First-principles data

Within PBEsol, the band of the rock of CH3 bonded to Si (mixed with the antisymmetric Si-C stretch of CH3 bonded to Si; the 2nd highest in wavenumber of 3 such; 2 modes per cell) at the reacting site before the step O-SiMe3* + MoO2Cl2 → O-MoO2Cl* + SiMe3Cl (earlier: SiMe3(NMe2) binds at O-H and loses NMe2 as HNMe2) on alpha-cristobalite SiO<sub>2</sub> (101) surface carrying 4.9 × 10¹⁴ single silanols/cm² (1.6 nm² cell) (remark: not checked against measurements) is found to have an out-of-plane IR intensity per cell of 0.2 km/mol.